First-principles data

crystal, symmetry, system, theory, remark, result
Mn₆ZnGeC₂, P4/mmm, "uniaxial [001] strain of +1.5%, laterally clamped", AM05, -, density of states within about 0.2 eV of the Fermi energy 0.773 states/eV per atom; spin polarisation in the vicinity of the Fermi level -34.44 %; maximum local spin moment 1.930 Bohr magnetons
CdCo3O4, P3m1, -, GGA-PBE, doubtful, density of states within about 0.2 eV of the Fermi energy 0.504 states/eV per atom; spin polarisation in the vicinity of the Fermi level -84.53 %
GeSiCSn, Pm, "under biaxial strain of -1.5% in the (010) plane, other dimensions fixed", GGA-PBEsol, -, density of states within about 0.2 eV of the Fermi energy 0.316 states/eV per atom; energy difference ΔE with respect to the unstrained lattice 4.384 meV atom⁻¹; mean in-plane stress σ∥ (positive = tensile) -2.518 GPa
InGa₂AlSe₆, R3, uniaxial strain ε = -1% along [0001], LDA, "doubtful: the k-mesh, or the interpolation on it, may be too coarse", density of states within about 0.2 eV of the Fermi energy 0.012 states/eV per atom
LiTi₃S₆, P3̄m1, +1% (0001) biaxial strain, PBE+D3(BJ), -, density of states within about 0.2 eV of the Fermi energy 0.384 states/eV per atom; energy difference ΔE with respect to the unstrained lattice 1.875 meV atom⁻¹; mean in-plane stress σ∥ (positive = tensile) 1.755 GPa
ZrWHf₂N₄, P3̄m1, fixed ZrWMo₂N₄ cell, GGA-PBE, -, density of states within about 0.2 eV of the Fermi energy 0.400 states/eV per atom
V₃Al, Pm3̄n, -, GGA-PBEsol, -, density of states within about 0.2 eV of the Fermi energy 1.850 states/eV per atom; spin polarisation in the vicinity of the Fermi level 1.51 %; maximum local spin moment 0.151 Bohr magnetons
HfNbSe4, -, sheet, WC, -, density of states within about 0.2 eV of the Fermi energy 0.400 states/eV per atom
Ag₂PbSnS₄, C2/m, -, LDA, -, density of states within about 0.2 eV of the Fermi energy 0.222 states/eV per atom
TiWRh₂, P4/mmm, -, revPBE, -, density of states within about 0.2 eV of the Fermi energy 0.881 states/eV per atom; average band velocity magnitude at EF 4.122 10⁵ m/s
W₂Re, Fmmm, -, r²SCAN, -, density of states within about 0.2 eV of the Fermi energy 0.686 states/eV per atom; average band velocity magnitude at EF 6.923 10⁵ m/s
TiFeSb, F-43m, -, AM05, -, density of states within about 0.2 eV of the Fermi energy 1.200 states/eV per atom; average band velocity magnitude at EF 1.809 10⁵ m/s; spin polarisation in the vicinity of the Fermi level -64.52 %; maximum local spin moment 1.014 Bohr magnetons